At the r2SCAN ΔSCF on r2SCAN+rVV10 geometries level, a surface Ru atom (bonded to 6 Al and 4 Ru, and to C of the adsorbate; 0.1 Å above the adsorbate-free surface's top heavy atom; one of 2 alike) beside reacted InMe3 (split into CH3In (on Al and Ru) and 2 × CH3 (on Al and Ru)) on RuAl(110) (clean surface) (coverage 1.00 per nm²) (remark: its lab check passed, but had no case like this; other products may be lower) shows a core-level Ru 3d5/2 binding-energy shift (relative to the substrate's own line) of 0.13 eV, an initial-state part of the Ru 3d5/2 shift (relative to the substrate's own line) of 0.22 eV and a final-state (screening) part of the Ru 3d5/2 shift (relative to the substrate's own line) of -0.09 eV.